DFT results

* Heusler Co₂MnSi, (210) slab: r²SCAN electron work function 4.23 eV
* Tc₃Co (#59), (012) slab: r²SCAN electron work function 4.81 eV
* WSi₂ (#66), (011) slab: r²SCAN electron work function 5.00 eV; vs lab value: WSi2 (I4/mmm): work function 4.7 eV (approximate mid-value of reported values)
* Al₂V₃O₈ (#96), (001) slab: r²SCAN electron work function 4.20 eV